Computed values

DD-r²SCAN predicts that Ir replacing Zn (IrZn) in wurtzite ZnO (net spin 1 μB at charge +2 and 2 μB at charge +1) has a transition level ε(+/2+) measured from the VBM of 1.80 eV and a transition level ε(+/2+) measured down from the CBM of 1.55 eV.

TASK predicts that a single Si vacancy in the near-interface region of HfSiO₄ on (001)-oriented Si (1.8 Å into the Si from interface 1, the upper (001) face of Si against HfSiO4, at a site bonded to 4 Si) (remark: one site in one model; shallow levels aren't counted; a nearby site is lower; a lower state of another sort isn't counted; the defect moves or rebonds away from this site; its rebonding leaves an atom further out short of a bond) has a stable defect charge at EF − EV = 0, with EV that of Si of 1 e and a stable charge state at the Si CBM of -2 e.